DFT results

Formula, Symmetry, Method, Remark, net spin moment [μB per atom]
Ca2HgN, P63/mmc, DFT-r2SCAN, -, 0.00
hcp Hf, P63/mmc, r²SCAN+rVV10, -, 0.00
Ti8GaC4, I4/m, DFT-PBEsol, -, 0.00
As12Be8P3SbSn8, C2, r²SCANh, -, 0.00
CuGeAsTe, R3m, r²SCANh, -, 0.00
Ag8BiZn16Ga7S32, I-42m, r²SCANh, -, 0.00
F32Hg7PdRb16, P4/mmm, r²SCAN0, the magnetic order is undecided, 0.04
Al2MoTi3, P-3m1, DFT-r2SCAN, -, 0.00
Al2Co5Mn, P4/mmm, DFT-r2SCAN, -, 1.25
CaMo2O7, P21, DFT-HSE06, -, 0.00
Al3BiGa12P16, I-43m, r²SCANh, -, 0.00
Sb2ZnZr5, I4/mcm, DFT-r2SCAN, -, 0.00
CrC, Fm-3m, DFT-PBEsol, -, 0.00
Fe64AgSi63, Pm-3m, DFT-PBEsol, -, 0.00
AgAlZn, P3m1, DFT-r2SCAN, -, 0.00
Ag2HgGeSe4, I-42m, HSE06+D3, -, 0.00
Rh3SbY, I4mm, DFT-r2SCAN, -, 0.00
Rh3Sr2, Cmce, DFT-r2SCAN, -, 0.00
NiRuSc, Imma, DFT-r2SCAN, -, 0.00
UCo2Ge2, C2/m, DFT-r2SCAN, -, 0.00
Al7Y3Zn4, C2/m, DFT-r2SCAN, -, 0.00
CdCu2S3SnTe, Cm, DFT-r2SCAN, -, 0.00
AsCuGeS, R3m, DFT-HSE06, -, 0.00
rhombohedral C3N6Tm2, -, r²SCAN+rVV10, 4f moments left out, 0.00